Simulation summary

HSE06 with spin-orbit coupling where it matters, over all directions gives Ge1 In2 P4 Zn1 (I-42m, #121) a me* of 0.22 m_e.

r²SCAN+rVV10 predicts that Ga1 Li1 Mg2 Se4 (Pmn21, #31) has a volumetric mass density of 3.72 g cm⁻³, an energy above the convex hull of competing phases of 17 meV per atom and a cohesion energy of 3.63 eV atom⁻¹.